Computed values

Formula, Space group, Case, Functional, E(ε) − E(0) [meV atom⁻¹], Shear stress [GPa]
Zn2LaBiO6, "R-3, rhombohedral", shear strain of +5.4% between the [11-20] and [1-100] directions, DFT-r2SCAN, 7.524, 3.132